DFT results

Within HSE06, H at an interstitial site near the interface between (001)-oriented silicon and its SiO2 overlayer in model 3 (a-SiO2 at 1.3 Å from interface 1, q = +1 with 1 bonded Si, q = -1 with 1 bonded Si, Fermi level at EV(Si), against gas-phase H2 molecules) (remark: one site in one model; not checked against measurements) is found to have a formation energy (charge +1) of -0.43 eV.
CHCHCC(O)CH2CH2CC adsorbed on the Ir (100) facet was studied in optB88-vdW//rev-vdW-DF2 (remark: the same calculation in rev-vdW-DF2 missed its lab check), where its formation energy (against CH4(g), H2O(g) and H2(g)) equals 6.60 eV.
Within HSE06, interstitial O in amorphous In-Zn oxide (In:Zn = 1:5) (at a site where it rests at charge 0 as a peroxide ion, with O bonded to In at 2.16 Å, In at 2.21 Å, and O bonded to Zn at 1.97 Å, Zn at 2.00 Å, Fermi level at the conduction band minimum, against ½O2) (remark: a learned potential made the glass; not checked against measurements, and a related check on crystals missed; one site in one model; includes a lasting rearrangement of the glass) is found to have a formation energy (charge -2) of -1.13 eV.
SiHCl2 adsorbed on Ru/Si-terminated CsCl-type RuSi(110) precovered with 6.2 CO per nm² (0.97 nm² of surface per periodic cell) was studied in rev-vdW-DF2 (remark: this method missed its lab check on clean surfaces), where its formation energy (against HCl(g), SiH4(g) and H2(g)) equals -2.82 eV and its change in adsorption energy from the clean surface (positive if weaker) equals 0.28 eV.